According to TM, W on the Hf site (W_Hf) in AlGe4Hf2 (P-4m2) (sublattice concentration 1/8) (remark: doubtful: it includes the strain energy of another functional's geometry) has a substitution energy of 2.0 eV. According to GGA-PBEsol, Mg4PtSi2 (R-3m) (remark: without LO-TO splitting) has a highest zone-center phonon frequency of 369 cm-1. According to GGA-PBEsol, Ge on the Bi site (Ge_Bi) (9-fold site) in Bi3Sr2 (C2/m) (sublattice concentration 1/15) has a substitution energy of 0.5 eV. According to optB86b-vdW, Ta substituting for Sn in Ag2CdSnS4 (Pmn21) (1 in 4) has a calculated widest gap near the Fermi level of 0.656 eV and a calculated gap between filled and empty levels of 0.000 eV.